Mn replacing Ru (next to 1 Ge, 6 Ru and 6 Si) in rhombohedral Ru4GeSi3 (space group R3) (1 in 16) was studied in DFT-PBE, where its total spin magnetic moment of the cell equals 1 μB and its maximum local spin moment equals 1.104 μB.

N replacing O in cubic Ba2ZrTiO6 (space group Fm-3m) (8.33% N) was studied in DFT-PBE, where its total spin magnetic moment of the cell equals 0.999 μB and its maximum local spin moment equals 0.471 μB.

A neutral Al-on-As antisite in rhombohedral GaAlAsSb (space group R3m) (28-atom cell) was studied in DFT-PBE (remark: doubtful), where its total spin magnetic moment of the cell equals 0.290 μB and its maximum local spin moment equals 0.028 μB.

Within DFT-r2SCAN, Sn replacing Al in AlN (1 in 18) is found to have a total spin magnetic moment of the cell of 1 μB and a maximum local spin moment of 0.177 μB.

A neutral Co-on-Cu antisite in stannite-type Cu2CoSnS4 (32-atom cell) was studied in DFT-PBEsol (remark: doubtful: the moment doesn't fit the electron count, so bands are partly filled on this k-mesh), where its total spin magnetic moment of the cell equals 0.968 μB and its maximum local spin moment equals 1.632 μB.

In replacing Hf in trigonal Hf2TiS6 (space group P-3m1) (25% In) was studied in r2SCAN+D3(BJ) (remark: doubtful), where its total spin magnetic moment of the cell equals 0.168 μB and its maximum local spin moment equals 0.034 μB.

Mg replacing Ga in monoclinic GaAlO3 (16.7% Mg) was studied in PW91 (remark: doubtful), where its total spin magnetic moment of the cell equals 0.000 μB and its maximum local spin moment equals 0.000 μB.

Within DFT-r2SCAN, the neutral As vacancy (site 1 of 2) in monoclinic Ga5P2As3 (space group Cm) (30-atom cell) (remark: doubtful: the moment doesn't fit the electron count, so bands are partly filled on this k-mesh) is found to have a total spin magnetic moment of the cell of 0.885 μB and a maximum local spin moment of 0.177 μB.

Within AM05, a neutral Nb vacancy in B-Nb2O5 (space group C2/c) (28-atom cell) is found to have a total spin magnetic moment of the cell of 5 μB and a maximum local spin moment of 1.098 μB.

The neutral Ga vacancy (site 4 of 4) in trigonal Ga4SbAs3 (space group P3m1) (32-atom cell) was studied in r2SCAN+rVV10 (remark: doubtful), where its total spin magnetic moment of the cell equals 0.038 μB and its maximum local spin moment equals 0.006 μB.

The neutral Zn vacancy in rhombohedral MgZnO2 (space group R-3m) (under -1.5% of biaxial strain in the (0001) plane ({111} on the underlying cubic axes), 28-atom cell) was studied in DFT-PBEsol (remark: doubtful: the moment doesn't fit the electron count, so bands are partly filled on this k-mesh), where its total spin magnetic moment of the cell equals 1.741 μB and its maximum local spin moment equals 0.123 μB.

Within PBE+D3(BJ), the neutral I vacancy (site 4 of 6) in trigonal Pb2ClI3 (space group P3m1) (36-atom cell) (remark: doubtful: the moment doesn't fit the electron count, so bands are partly filled on this k-mesh) is found to have a total spin magnetic moment of the cell of 0.556 μB and a maximum local spin moment of 0.057 μB.

A neutral S-on-W antisite in trigonal WMoSSe3 (space group P3m1) (24-atom cell) was studied in PBE+D3(BJ) (remark: doubtful), where its total spin magnetic moment of the cell equals 0.488 μB and its maximum local spin moment equals 0.063 μB.

Within PBE0, P substituting for Te in InGa3TeSe3 (space group P3m1) (under -0.75% of biaxial strain in the (0001) plane (on the ordered crystal's own axes), 1 in 4) (remark: doubtful) is found to have a total spin magnetic moment of the cell of 0.500 μB and a maximum local spin moment of 0.087 μB.

Within DFT-PBEsol, the neutral Sc vacancy in rhombohedral ScAlN2 (space group R-3m) (28-atom cell) (remark: doubtful: the moment doesn't fit the electron count, so bands are partly filled on this k-mesh) is found to have a total spin magnetic moment of the cell of 0.523 μB and a maximum local spin moment of 0.046 μB.

Within DFT-PBE, a neutral Mg vacancy in MgZn2O3 (space group P63mc) (36-atom cell) (remark: doubtful: the moment doesn't fit the electron count, so bands are partly filled on this k-mesh) is found to have a total spin magnetic moment of the cell of 1.753 μB and a maximum local spin moment of 0.304 μB.